Compound, Space group, Case, Functional, Remark, Result
ZrTaC2 (zirconium tantalum carbide), Pmmn, "(010) slab, slab thickness = 6.8 Å", DFT-PBEsol, -, D(E) averaged from about 0.2 eV below to about 0.2 eV above E_F 0.287 states/eV per atom
Zr-Pd-Cu compound ZrPd2Cu, Pmmn, "(001) slab, slab thickness = 9.7 Å", DFT (LDA), -, D(E) averaged from about 0.2 eV below to about 0.2 eV above E_F 0.581 states/eV per atom
VTa2NbC4 (vanadium tantalum niobium carbide), R3m, "(11-20) slab, slab thickness = 7.7 Å", r2SCAN+SOC, -, D(E) averaged from about 0.2 eV below to about 0.2 eV above E_F 0.422 states/eV per atom
Ir-Co compound Ir2Co5, R-3m, "(11-20) slab, slab thickness = 5.2 Å", optB88-vdW, -, D(E) averaged from about 0.2 eV below to about 0.2 eV above E_F 1.414 states/eV per atom; spin polarization near the Fermi level -22.90 %; maximum local spin moment 1.833 μB
Au-Cu-Zn compound AuCuZn2, Pmmn, "(100) slab, slab thickness = 4.4 Å", r2SCAN+D3(BJ)-ATM, doubtful, D(E) averaged from about 0.2 eV below to about 0.2 eV above E_F 0.297 states/eV per atom
Fe3Pt2Pd, P4/mmm, -, DFT-HSE06, -, D(E) averaged from about 0.2 eV below to about 0.2 eV above E_F 0.404 states/eV per atom; spin polarization near the Fermi level -49.24 %; maximum local spin moment 3.439 μB
Zn2SnAs3, Cc, "(010) surface, 12.2 Å film", DFT (LDA), -, D(E) averaged from about 0.2 eV below to about 0.2 eV above E_F 0.449 states/eV per atom
tetragonal chromium monoboride, -, -, DFT-HSE06, -, D(E) averaged from about 0.2 eV below to about 0.2 eV above E_F 0.346 states/eV per atom
Hf2AsP, R-3m, -, DFT-PBEsol, -, D(E) averaged from about 0.2 eV below to about 0.2 eV above E_F 0.394 states/eV per atom; ⟨v_F⟩ 5.764 10⁵ m/s; Voigt–Reuss–Hill shear modulus 76.14 GPa; E_Hill 193.8 GPa; single-crystal elastic constant C11 235.1 GPa; single-crystal elastic constant C12 77.25 GPa
Mg3NiIn3Ge2 (magnesium nickel indium germanide), P-62m, -, DFT-HSE06, -, D(E) averaged from about 0.2 eV below to about 0.2 eV above E_F 0.202 states/eV per atom
Sr-Mg-Zn compound SrMgZn, P4/nmm, "(100) slab, slab thickness = 9.0 Å", DFT-r2SCAN, doubtful, D(E) averaged from about 0.2 eV below to about 0.2 eV above E_F 0.730 states/eV per atom
Sc-Co-Pt-Ga compound ScCoPtGa, F-43m, "(110) slab, slab thickness = 8.7 Å", DFT-PBEsol, -, D(E) averaged from about 0.2 eV below to about 0.2 eV above E_F 0.560 states/eV per atom; spin polarization near the Fermi level 12.43 %; maximum local spin moment 0.686 μB